Zr3SiO8 (space group Immm) (on the lattice of Sn3SiO8) was studied in HSE06@PBE, where its calculated bandgap equals 4.52 eV.
Within GGA-PBE, ScInGa2O6 (space group R3) (-1.5% biaxial strain in the (0001) plane) (remark: doubtful) is found to have a directional harmonic mean hole mass ⟨1/mh*⟩⁻¹ of 2.109 m_0.
Within LAK, O₂Ti-II (+0.8% uniaxial strain along [001]) (remark: doubtful) is found to have a CBM effective mass of 2.09 m_0. Measurements on unstrained O2Ti (anatase, I41/amd) find an electron mass of 1 m_e (approximate).
Br₂CaCsI (space group P4/mmm) was studied in r2SCAN+D3(BJ) (remark: doubtful: it includes the strain energy of another functional's geometry), where its formation energy from the elements equals -2.31 eV atom⁻¹.
Within GGA-PBE, AsGa₂In₂N₃ (space group Pm) (-0.75% uniaxial strain along [100]) is found to have a d_max from N to its first coordination shell of 2.259 angstrom.
Within GGA-PBEsol, K₂S (space group Pnma) (on the lattice of Rb2S) is found to have a CBM effective mass of 0.32 m_0.
Within rSCAN, Bi₄CaMn₂Sr (space group P4mm) (remark: not the ground state; doubtful) is found to have a DOS within ~0.2 eV of EF of 0.531 states/eV per atom.
Co3PbN (space group Pm-3m) was studied in GGA-PBEsol, where its total magnetic moment per atom equals 0.59 Bohr magnetons per atom.
Within r²SCAN, BBaF₂O₃Sc (space group P6̄2c) is found to have a volume of 13.0 A^3/atom.
Within GFN1-xTB (tight binding), a 2D sheet of S₈SnZr₃ is found to have a directional harmonic mean hole mass ⟨1/mh*⟩⁻¹ of 0.526 m_0.
Ba₃I₄O₂Sr (space group Cm) (-3.6% uniaxial strain along [010]) was studied in MACE-MPA-0 (machine-learned potential), where its volume equals 35.8 A^3/atom.
Within GGA-PBEsol, C₂NbSi (space group P6₃mc) is found to have a DOS within ~0.2 eV of EF of 0.402 states/eV per atom, a Hill-averaged shear modulus GH of 81.67 GPa, a Hill-averaged Young's modulus of 215.7 GPa, an elastic stiffness coefficient c11 of 361.4 GPa, an elastic stiffness coefficient c12 of 116.4 GPa and an elastic stiffness coefficient c13 of 113.5 GPa.